Simulation summary

Bi₃SbTe₆ (P2₁/m, monoclinic) was studied in r2SCAN meta-GGA, where its formation energy from the elements equals -0.20 eV/atom. Hg2Zn3Se4Te (Cm) was studied in r2SCAN meta-GGA, where its mean atomic volume equals 26.6 Å³/atom. Within HISS, a sheet of Mo2SSe2Te (remark: doubtful) is found to have a conduction band minimum below the vacuum level of 3.57 eV. Within HSEsol, palladium-site mercury in A15 PdTi₃ (1 out of 8) is found to have a DOS within ~0.4 eV of EF of 0.793 states/eV per atom. Within PET-MAD-S 1.6 (machine-learned potential), SrRuRhP2 (I-4m2) is found to have an elastic stiffness c44 of 11.45 GPa, a Poisson's ratio (Voigt–Reuss–Hill average) of 0.328, a longitudinal wave velocity of the polycrystalline aggregate of 4.728 km s⁻¹, a polycrystalline shear wave velocity of 2.394 km s⁻¹ and an elastic-constant Debye temperature TD of 300.4 K. Selenium-site bismuth (next to 3 Cu and 1 Mn) in WMnCu₆Se₈ (P-4m2, tetragonal) (1 out of 16) was studied in r2SCAN meta-GGA, where its cell spin magnetic moment equals 5 Bohr magnetons and its largest single-site spin moment (m_max) equals 3.607 Bohr magnetons. Within r2SCAN meta-GGA, PdRuAs (F-43m, cubic) is found to have an a-axis lattice constant of 5.745 Å, a density of 9.891 g/cm3, an average nearest-neighbor distance ⟨dNN⟩ of 2.488 Å and a smallest interatomic separation of 2.488 Å. Ge₃Si₂C(100) (I-4m2, tetragonal) (slab thickness 5.5 Å, H-passivated) was studied in HSE06 hybrid DFT, where its calculated band gap equals 1.21 eV.